First-principles data

When triclinic K$_3$LuBrCl$_5$ (P1, #1) is calculated with HISS (remark: doubtful), the m$_h$* (harmonic average over directions) is 3.948 m_e.